Computed values

When an ordered alloy with In substituting for 1 of 16 Ge atoms in Ge (Fd-3m, #227) (electrically neutral F-43m cell of Ge15In, tensile test along [111], fully relaxed apart from the imposed strain) is calculated with DFT-r2SCAN, the true stress in tension at 1% strain is 1.07 GPa, the true stress in tension at 2.5% strain is 2.77 GPa, the true stress in tension at 5% strain is 5.39 GPa, the true stress in tension at 7.5% strain is 7.83 GPa, the true stress in tension at 10% strain is 9.91 GPa and the true stress in tension at 12.5% strain is 11.6 GPa.